Crystal  Case  Functional  Remark  Result
otherwise H-covered diamond(001)-2×1  reaction B(CH3)3(g) → B(CH3)2* + CH3* (dissociative adsorption) at the two atoms of one dimer (bare C and bare C), 1.01 nm² slab cell  r2SCAN+rVV10  -  net charge of the reacting B atom from Bader analysis of the transition state 1.84 e
SiO2(101) (α-cristobalite, 4.9 single silanols/nm²)  reaction O-B(NMe2)2* + H2O → O-B(NMe2)(OH)* + HNMe2 (co-reactant's ligand exchange; following O-H* + B(NMe2)3 → O-B(NMe2)2* + HNMe2; the grafted B is bonded to one O of the surface), periodic cell with a 1.63 nm² cross section  r2SCAN+rVV10  charges from the smooth valence density  atoms-in-molecules (Bader) charge on the reacting boron in the activated complex 2.29 e; atoms-in-molecules (Bader) charge on the reacting nitrogen in the activated complex -1.40 e